DFT results

According to r2SCAN + T-matrix and Boltzmann transport, a Fe dopant on a Si site in 4H-carborundum (4H, Si(h) site, charge state +2, 2 unpaired electrons, free-carrier scattering neglected, defect concentration 1×10²⁰ cm⁻³, directionally averaged) (remark: this method missed its lab check on dopants that give free carriers; the defect's scattering is probably a little low; leaves out scattering by the defect's spin or reorientation) has a lattice thermal conductivity at 300 K (free paths limited by boundaries to 20 nm) of 24.4 W/(m K), a lattice thermal conductivity at 300 K (free paths limited by boundaries to 100 nm) of 52.4 W/(m K) and a lattice thermal conductivity at 300 K (free paths limited by boundaries to 1000 nm) of 106 W/(m K).